DFT results

gaseous AgI, name: silver monoiodide by PBE0-D3(BJ)//ωB97X-D3(BJ) (remark: not checked against measurements; probably a little low, as the bonds to iodine come out too short) -> vertical electron affinity 1.45 eV, first VDE of the corresponding monoanion 1.63 eV
gaseous SnF2I, name: difluoroiodotin by ωB97M-V//ωB97X-D3(BJ) (remark: not checked against measurements; probably a little low, as the bonds to iodine come out too short) -> vertical electron affinity 3.33 eV, first VDE of the corresponding monoanion 4.25 eV
gaseous LuBr, name: lutetium monobromide by CCSD(T)//ωB97X-D3(BJ) (remark: not checked against measurements; includes a large, rough spin-orbit shift) -> vertical electron affinity 0.39 eV
gaseous Ru(CO)3(NCMe), name: (acetonitrile)tricarbonylruthenium by B2GP-PLYP-D3(BJ)//ωB97X-D3(BJ) (remark: not checked against measurements; an electronic state is unsure) -> vertical electron affinity 0.31 eV
gaseous Mo(CO), name: carbonylmolybdenum by CCSD(T)//ωB97X-D3(BJ) (remark: not checked against measurements; not a one-electron transition, so may not be a spectrum's first strong band) -> vertical electron affinity 1.01 eV
gaseous VOCl2, name: dichlorooxovanadium by CCSD(T)//ωB97X-D3(BJ) (remark: not checked against measurements) -> vertical electron affinity 2.35 eV, AEA 2.71 eV, first VDE of the corresponding monoanion 3.04 eV
gaseous PdF4, name: palladium tetrafluoride by PBE0-D3(BJ)//ωB97X-D3(BJ) (remark: not checked against measurements) -> vertical electron affinity 5.43 eV, AEA 5.91 eV, first VDE of the corresponding monoanion 6.05 eV
gaseous CuCl(OH2), name: aquachlorocopper by B2GP-PLYP-D3(BJ)//ωB97X-D3(BJ) (remark: not checked against measurements) -> vertical electron affinity 0.45 eV, AEA to a weakly bound anionic complex of fragments 0.51 eV, VDE of the anion (dissociated into weakly bound fragments) 1.88 eV
gaseous Os(OH)2, name: dihydroxoosmium by PBE0-D3(BJ)//ωB97X-D3(BJ) (remark: not checked against measurements; includes a large, rough spin-orbit shift; a ground state's spin is unsure) -> vertical electron affinity 0.92 eV, AEA 1.44 eV
gaseous Al(SiH3)2, name: bis(silyl)aluminium by CCSD(T)//ωB97X-D3(BJ) (remark: not checked against measurements; spin-contaminated) -> vertical electron affinity 1.29 eV
gaseous SiFI, name: fluoroiodosilylene by ωB97M-V//ωB97X-D3(BJ) (remark: not checked against measurements) -> vertical electron affinity 0.81 eV, AEA 1.08 eV, first VDE of the corresponding monoanion 1.23 eV
gaseous NiF(acac), name: (acetylacetonato)fluoronickel by r2SCAN-D4//ωB97X-D3(BJ) (remark: not checked against measurements; the double hybrid and the other functionals disagree) -> vertical electron affinity 1.23 eV
gaseous MoI, name: molybdenum monoiodide by r2SCAN-D4//ωB97X-D3(BJ) (remark: not checked against measurements; probably a little low, as the bonds to iodine come out too short) -> vertical electron affinity 1.25 eV, first VDE of the corresponding monoanion 1.53 eV
gaseous B(CF3), name: (trifluoromethyl)boron by PBE0-D3(BJ)//ωB97X-D3(BJ) (remark: not checked against measurements) -> vertical electron affinity 1.01 eV, AEA 1.21 eV, first VDE of the corresponding monoanion 1.42 eV
gaseous AuBr, name: gold monobromide by PBE0-D3(BJ)//ωB97X-D3(BJ) (remark: not checked against measurements) -> vertical electron affinity 2.00 eV, AEA 2.11 eV, first VDE of the corresponding monoanion 2.31 eV
gaseous Mn(MeCp)(CO)2, name: dicarbonyl(methylcyclopentadienyl)manganese by ωB97M-V//ωB97X-D3(BJ) (remark: not checked against measurements; a ground state's spin is unsure; spin-contaminated) -> vertical electron affinity 0.86 eV
gaseous AlH, name: aluminium monohydride by ωB97M-V//ωB97X-D3(BJ) (remark: not checked against measurements) -> vertical electron affinity 0.03 eV
gaseous Ni(NH2)2, name: diamidonickel by ωB97M-V//ωB97X-D3(BJ) (remark: not checked against measurements) -> vertical electron affinity 1.11 eV
gaseous MoO3, name: molybdenum trioxide by B2GP-PLYP-D3(BJ)//ωB97X-D3(BJ) (remark: not checked against measurements) -> vertical electron affinity 2.65 eV, AEA 2.91 eV, first VDE of the corresponding monoanion 3.00 eV
gaseous Ni(CO)(N2), name: carbonyl(dinitrogen)nickel by B2GP-PLYP-D3(BJ)//ωB97X-D3(BJ) (remark: not checked against measurements; the double hybrid and the other functionals disagree; spin-contaminated) -> vertical electron affinity -1.84 eV, AEA -1.54 eV, first VDE of the corresponding monoanion -1.50 eV
gaseous AuCl, name: gold monochloride by CCSD(T)//ωB97X-D3(BJ) (remark: not checked against measurements) -> vertical electron affinity 2.05 eV, AEA 2.15 eV, first VDE of the corresponding monoanion 2.39 eV
gaseous AsI, name: arsenic monoiodide by r2SCAN-D4//ωB97X-D3(BJ) (remark: not checked against measurements; probably a little low, as the bonds to iodine come out too short) -> vertical electron affinity 1.31 eV, first VDE of the corresponding monoanion 1.46 eV
gaseous (COF)2, name: oxalyl fluoride by PBE0-D3(BJ)//ωB97X-D3(BJ) (remark: not checked against measurements) -> vertical electron affinity 0.98 eV, first VDE of the corresponding monoanion 2.24 eV
gaseous Mo(NH2)3, name: triamidomolybdenum by ωB97M-V//ωB97X-D3(BJ) (remark: not checked against measurements; spin-contaminated) -> vertical electron affinity 0.20 eV